Crystal & Space group & Case & Theory & Remark & Orientationally averaged electronic relative permittivity ε$_r$,∞ & Direction-averaged n(0) \\
\hline
magnesium cadmium selenide (Mg$_2$Cd$_3$Se$_5$) & No. 119 & -0.5% isotropic strain within the (001) plane & PBEsol & doubtful & 6.291 & 2.508 \\
Pb$_2$MgS$_2$Se & No. 139 & - & HLE16 & - & 8.365 & 2.892 \\